DFT results

At the hybrid DFT (HSE06) level, a neutral magnesium-on-copper antisite defect (Mg_Cu) (site 1 of 2) in AlCu6Mg [P-6m2] (24-atom cell, from the pure elements) (remark: doubtful: it includes the strain energy of another functional's geometry) shows a formation energy of 0.7 eV.

According to PET-MAD-S 1.6 (machine-learned potential), neutral hydrogen at an interstitial site (H_i) in Au2CuSc3Zn3 [P31m] (27-atom cell, from the pure elements) (remark: doubtful: it relaxed to a cell whose proportions differ from the given one's by over 8%) has a formation energy of -0.1 eV.

According to r²SCAN+D3(BJ), a neutral Ga interstitial in GaAl2P2Sb [Cm] (54-atom cell, from the pure elements) (remark: doubtful) has a formation energy of 3.0 eV.

According to DFT-PBEsol, the neutral selenium self-interstitial (Se_i) in Bi2Se3 [R-3c] (30-atom cell, Se-rich) has a formation energy of 0.5 eV.